Task: estimate the r²SCAN+rVV10 result for a Fe_Mo center in 2H-molybdenum diselenide.
Answer: Bader charge of the Fe atom in charge state +1 0.68 e, Bader charge of the Fe atom in charge state 0 0.71 e, Bader charge of the Fe atom in charge state -1 0.83 e and Bader charge of the Fe atom in charge state -2 0.88 e

Task: estimate the r²SCAN+rVV10 result for a top Fe atom (originally bonded to 5 Cl) carrying 1 CH3 (the surface has 1 Cl fewer) on (10-14)-oriented FeCl2 surface (simulation cell with a 1.50 nm² cross-section parallel to the surface).
Answer: Fe Bader charge 1.26 e, summed ligand Bader charge -0.50 e, displacement of the Fe atom away from the surface -0.05 Å, length of the shortest bond between Fe and a surface atom 2.32 Å and number of bonds anchoring the iron atom to the surface that remain 3